Computed values

bond-switch-generated a-SiO2 of normal density, reaction Si-O + H2 → Si-H + H-O of one molecule with one Si-O bond, for one representative 1.6 Å Si–O bond, attacked Si coordinated by 4 O, leaving O by 2 Si, Si–O–Si angle 147°
functional: r²SCAN on r²SCAN+rVV10 geometries
remark: not checked against measurements; the glass is a bond-switching model
pre-reactive complex energy relative to the separated reactants (free molecule and empty glass): -0.04 eV

amorphous-phase SnO2, reaction Sn-O + H2 → Sn-H + H-O of one molecule with one Sn-O bond, one bond chosen as representative, 2.03 Å long, coordination 6 O at the attacked Sn and 3 Sn at the leaving O, angles to the bond at that O 107° and 127°
functional: r²SCAN+rVV10
remark: not checked against measurements; a learned potential made the glass; the search is unsure in glasses with a metal
pre-reactive complex energy relative to the separated reactants (free molecule and empty glass): 0.36 eV

amorphous-phase GeS2, reaction S-S + HCl → S-Cl + H-S of one molecule with one S-S bond, at one typical 2.06 Å bond, attacked S bonded to 1 S and 1 Ge, leaving S bonded to 1 S and 1 Ge at 94° to the bond
functional: PBE0-D3(BJ) on r²SCAN+rVV10 geometries
remark: not checked against measurements; a learned potential made the glass
pre-reactive complex energy relative to the separated reactants (free molecule and empty glass): -0.36 eV

amorphous MgSiO3, reaction Si-O + H2 → Si-H + H-O of one molecule with one Si-O bond, at one 1.63 Å bond picked as typical, with the attacked Si bonded to 4 O, and the leaving O to 1 Si and 2 Mg at angles of 117° and 125° to the bond
functional: r²SCAN on r²SCAN+rVV10 geometries
remark: not checked against measurements; a learned potential made the glass; the search is unsure in glasses with a metal
pre-reactive complex energy relative to the separated reactants (free molecule and empty glass): 0.48 eV